Simulation summary

Q: What does one-shot HSE06 on r2SCAN+rVV10 orbitals and geometries give for a free-standing (001) film of 6 cation layers cut from polar orthorhombic (Pca21) HfO2 (polar axis c, with 1 × (OH⁻ added on the positive face and H⁺ added on the negative face) per 26 Å² cell) (remark: not checked against measurements; sensitive to the arrangement of H; the k-mesh can miss a band edge)?
A: The EA (bulk band edge, positive polar face) is 1.41 eV and the electron affinity of the P− face measured from the bulk E<sub>C</sub> is 1.31 eV.

Task: estimate the r2SCAN+rVV10 result for a substrate-free ZrO<sub>2</sub> film 12 cation layers thick, cut parallel to the (100) plane of the monoclinic P21/c crystal (bare) (remark: not checked against measurements; the k-mesh can miss a band edge).
Answer: bulk-referenced electron affinity (average of the two surfaces) 3.62 eV

Q: What does HSE06 on r2SCAN+rVV10 geometries give for an isolated slab with 8 metal-atom layers built from bulk P42/nmc Hf<sub>0.5</sub>Zr<sub>0.5</sub>O<sub>2</sub> in the (110) orientation (indexed on a 3.6 × 3.6 × 5.2 Å cell, Hf and Zr in alternate planes, with 2 H2O taken up on each face per 26 Å² cell) (remark: not checked against measurements; it may have no barrier to the lower form; sensitive to the arrangement of H; only metastable; the k-mesh can miss a band edge)?
A: The bulk-referenced electron affinity (average of the two surfaces) is 0.79 eV.

Q: What does r2SCAN+rVV10 give for the 2-cation-layer rutile (P42/mnm) TiO<sub>2</sub>(110) slab in vacuum (bare) (remark: not checked against measurements; the k-mesh can miss a band edge)?
A: The bulk-referenced electron affinity (average of the two surfaces) is 4.93 eV.

Q: What does r2SCAN+rVV10 give for a free-standing (01-12) film of 6 cation layers cut from α (corundum, R-3c) Al2O3 (indexed on a 4.8 × 4.8 × 13.0 Å cell, bare) (remark: not checked against measurements; the k-mesh can miss a band edge)?
A: The bulk-referenced electron affinity (average of the two surfaces) is 0.04 eV.